crystal	case	functional	remark	Bader charge of Hf (ground state) [e]	Bader charge of Hf (with the core hole, counting its charge) [e]
aminated m-HfO$_2$(001) (3.8 μ-NH$_2$ nm⁻², 3.8 μ-OH nm⁻²)	surface Hf atom (bonded to 6 O; 1.7 Å below the adsorbate-free surface's top heavy atom) beside reacted Hf(NMe2)4 (turned into C8H25HfN4 (with H from the slab, on N and O)), adsorbed at a surface density of 0.95 × 10¹⁴ per cm²	r²SCAN on r²SCAN+rVV10 geometries	the surface is metastable, as it has a lower form; other products may be lower	2.58	2.72